Computed values

Cd2 Cl1 I5 Mn1 [Cm], -3% axial strain in the [100] direction
functional: r2SCAN+rVV10
largest atomic spin magnetic moment: 4.507 Bohr magnetons
E(ε) − E(0): 3.857 meV per atom
uniaxial stress (tension positive): -1.224 GPa

Cs1 Te2 V1 [C2/c]
functional: r²SCAN
largest atomic spin magnetic moment: 2.098 Bohr magnetons

CsOsF6 [R-3m], +2.4% shear strain between [1-100] and [11-20]
functional: HSE12s
largest atomic spin magnetic moment: 1.772 Bohr magnetons
E(ε) − E(0): 0.247 meV per atom
τ: 0.170 GPa

Cl4 Fr2 I2 Mn1 [I4/mmm], +1% (001) biaxial strain, out-of-plane dimension fixed
functional: r²SCAN
largest atomic spin magnetic moment: 3.236 Bohr magnetons
E(ε) − E(0): 0.954 meV per atom
⟨σ$_∥$⟩ (tension positive): 0.315 GPa

NdHI2 [P63/mmc], +2.25% shear strain between [11-20] and [0001]
functional: LDA
largest atomic spin magnetic moment: 3.123 Bohr magnetons

Fe2 N1 Ni1 Zn1 [P4/mmm]
functional: HSE06
largest atomic spin magnetic moment: 2.854 Bohr magnetons

ZrFeIrIn [F-43m], on the lattice of TiFeIrIn
functional: SCAN
largest atomic spin magnetic moment: 0.102 Bohr magnetons

Ba2 Ce1 O6 Ru1 [Fm-3m]
functional: r²SCAN
remark: doubtful: differences from other cells or methods may come from unequal k-meshes, smearings or other settings
largest atomic spin magnetic moment: 1.173 Bohr magnetons